anosovite-type Ta$_{3}$N$_{5}$, interstitial Fe atom by r2SCAN with HSE06 band edges (remark: a lower state may be missing; such peaks were too low in GaN) → emission peak energy for radiative hole capture in charge state +1 1.13 eV
MgZnO$_{2}$ in Pmc2$_{1}$, Re atom occupying a Zn lattice site, ordered phase of the alloy by r2SCAN with HSE06 band edges (remark: an unsure finite-size correction; such peaks were too low in GaN) → emission peak energy for radiative hole capture in charge state +2 1.17 eV
Al2SbAs in P-4m2, W on Al's site, an ordered alloy by r2SCAN+rVV10 with HSE06 band edges (remark: such peaks were too low in GaN) → emission peak energy for radiative hole capture in charge state 0 0.71 eV
rhombohedral Sb$_{2}$Te$_{3}$ in R$\bar{3}$m, Re atom occupying a Sb lattice site by r2SCAN+rVV10 with HSE06 band edges (remark: an unsure finite-size correction; a lower state may be missing; a charge may not be stable; such peaks were too low in GaN; this method missed its lab check on levels) → emission peak energy for radiative hole capture in charge state 0 0.20 eV
orthorhombic GeSe, interstitial Ag atom by r2SCAN+rVV10 with HSE06 band edges (remark: a lower state may be missing; such peaks were too low in GaN) → emission peak energy for radiative hole capture in charge state -1 0.54 eV
GaAlSb$_{2}$ in P$\bar{4}$m2, P atom occupying an Al lattice site, ordered phase of the alloy by r2SCAN+rVV10 with HSE06 band edges (remark: such peaks were too low in GaN) → emission peak energy for radiative hole capture in charge state 0 0.63 eV
Si$_{2}$CN$_{4}$ in Aea2, Pd atom occupying a Si lattice site by r2SCAN with HSE06 band edges (remark: such peaks were too low in GaN) → emission peak energy for radiative hole capture in charge state -2 2.65 eV
C in Fd-3m, I on C's site by r2SCAN with HSE06 band edges (remark: an unsure finite-size correction; such peaks were too low in GaN) → luminescence peak if a centre of charge +2 captures an electron radiatively 2.89 eV
luzonite Ga3AlAs4 in P-43m, C on Al's site, an ordered alloy by r2SCAN with HSE06 band edges (remark: a charge may not be stable; such peaks were too low in GaN; this method missed its lab check on levels) → emission peak energy for radiative hole capture in charge state 0 1.02 eV
InAl3P4 in P-43m, Ir on Al's site, an ordered alloy by r2SCAN with HSE06 band edges (remark: such peaks were too low in GaN) → luminescence peak if a centre of charge +1 captures an electron radiatively 1.29 eV
MgZnSe$_{2}$ in P$\bar{4}$m2, interstitial F atom, ordered phase of the alloy by r2SCAN+rVV10 with HSE06 band edges + a polaron self-interaction correction (remark: a lower state may be missing; a charge may not be stable; such peaks were too low in GaN) → luminescence peak if a centre of charge 0 captures an electron radiatively 0.95 eV
YAl$_{3}$N$_{4}$ in Cm, Ba atom occupying an Y lattice site, ordered phase of the alloy by r2SCAN with HSE06 band edges (remark: such peaks were too low in GaN; this method missed its lab check on levels) → luminescence peak if a centre of charge 0 captures an electron radiatively 1.53 eV
rutile MgF$_{2}$, interstitial Fe atom by r2SCAN with HSE06 band edges (remark: a lower state may be missing; an unsure finite-size correction; such peaks were too low in GaN) → emission peak energy for radiative hole capture in charge state +1 3.78 eV